Computed values

With r2SCAN meta-GGA, we obtain for Cs2MgH4 in I4/mmm (-0.8% uniaxial strain along [100]) a lowest optical-branch frequency at the BZ center (negative for an imaginary mode) of 61.55 cm^-1. With PET-MAD-S 1.6 (machine-learned potential), we obtain for Ga$_5$N$_2$AsSb$_2$ in No. 8 a lowest optical-branch frequency at the BZ center (negative for an imaginary mode) of 59.42 cm^-1. With DFT (PBEsol), we obtain for Li2NaZnF6 in Fm-3m a lowest optical-branch frequency at the BZ center (negative for an imaginary mode) of -227.7 cm^-1. Calculations on YNi$_2$Ga$_4$ in No. 139 with HSE06 hybrid DFT yield a lowest optical-branch frequency at the BZ center (negative for an imaginary mode) of 17.89 cm^-1. Calculations on Cd$_3$MgSe$_3$Te in No. 156 with PET-MAD-S 1.6 (machine-learned potential) yield a lowest optical-branch frequency at the BZ center (negative for an imaginary mode) of 23.58 cm^-1, a lattice thermal conductivity (κ$_{xx}$ + κ$_{yy}$ + κ$_{zz}$)/3 at 300 K of 5.379 W/m-K, a phonon thermal conductivity perpendicular to the c-axis at 300 K of 5.850 W/m-K, a c-axis phonon thermal conductivity κ$_{ph}$ at T = 300 K of 4.436 W/m-K and a Tr(κ$_L$)/3 at 300 K with zero isotopic mass variance of 5.496 W/m-K. Calculations on NbS$_2$ in No. 166 (-1.5% biaxial strain in the (0001) plane) with HSE06+D3(BJ) yield a lowest optical-branch frequency at the BZ center (negative for an imaginary mode) of 244.3 cm^-1. Calculations on ordered Si$_{0.5}$Ge$_{0.5}$ in No. 38 (on the lattice of SiSn) with PET-OMat-S (machine-learned potential) yield a lowest optical-branch frequency at the BZ center (negative for an imaginary mode) of 77.09 cm^-1. Calculations on SiSe$_2$ in No. 72 (at 6 GPa) with HSE06+D3(BJ) yield a lowest optical-branch frequency at the BZ center (negative for an imaginary mode) of 99.66 cm^-1. With HSE06 hybrid DFT, we obtain for Mg$_3$Hg$_2$ZnS$_6$ in No. 156 (on the lattice of Cd3Hg2ZnS6) a lowest optical-branch frequency at the BZ center (negative for an imaginary mode) of 26.93 cm^-1. Calculations on AgCs2GaF6 in P-3m1 with r2SCAN meta-GGA yield a lowest optical-branch frequency at the BZ center (negative for an imaginary mode) of 47.16 cm^-1, an ε$_∞$ (isotropic average) of 2.183, a polarization-averaged long-wavelength refractive index of 1.478 and a Δn (n$_e$ − n$_o$) of 0.027. Calculations on Cu$_2$GeSTeSe in No. 4 (on the lattice of Cu2SnSTeSe) with PET-MAD-S 1.6 (machine-learned potential) yield a lowest optical-branch frequency at the BZ center (negative for an imaginary mode) of 51.97 cm^-1. Calculations on Y2Fe2CSi2 in C2/m (at 6 GPa) with r2SCAN meta-GGA yield a lowest optical-branch frequency at the BZ center (negative for an imaginary mode) of 157.1 cm^-1. Calculations on CsSrH$_2$F in No. 123 with r2SCAN meta-GGA yield a lowest optical-branch frequency at the BZ center (negative for an imaginary mode) of 44.65 cm^-1, an ε$_∞$ (isotropic average) of 2.742, a polarization-averaged long-wavelength refractive index of 1.656 and a Δn (n$_e$ − n$_o$) of -0.012. With r2SCAN meta-GGA, we obtain for Hf$_2$ZrRh in No. 123 (+0.8% uniaxial strain along [110]) a lowest optical-branch frequency at the BZ center (negative for an imaginary mode) of 77.06 cm^-1. With PET-OMat-S (machine-learned potential), we obtain for In$_4$Ga$_2$P$_3$As$_3$ in No. 156 (at 1 GPa) a lowest optical-branch frequency at the BZ center (negative for an imaginary mode) of 31.43 cm^-1. With DFT (PBEsol), we obtain for Sr$_2$Lu$_2$Cu$_2$Se$_3$S$_3$ in No. 8 a lowest optical-branch frequency at the BZ center (negative for an imaginary mode) of 49.44 cm^-1.